First-principles data

Tl2PdSnS4 (I4/mcm, tetragonal) | HSE06 | calculated band gap: 0.94 eV
Mn2Pt3(CN)6 (C2/m, monoclinic) | r²SCAN | density: 6.50 g/cm³ | energy above competing phases: 250 meV/atom | cohesive energy: 5.71 eV/atom | states at Fermi level: 0.11 per eV per atom
Cs3Cu2O5 (C2/m, monoclinic) | r²SCAN | density: 4.25 g/cm³ | energy above competing phases: 73 meV/atom | cohesive energy: 3.47 eV/atom
CeCoGa5 (P4/mmm, tetragonal) | r²SCAN | volume: 17.6 Å³/atom
(PCl3)(BrCl) (P1, triclinic) | HSE06+D3 | energy of formation: -0.55 eV/atom
KPd2H2 (P-3m1, trigonal) | r²SCAN | energy of formation: -0.06 eV/atom
MgCd3Se4 (I-42m, tetragonal) | r²SCAN+rVV10 | energy of formation: -0.91 eV/atom
K2BeSiS4 (C2, monoclinic) | r²SCAN | energy of formation: -1.27 eV/atom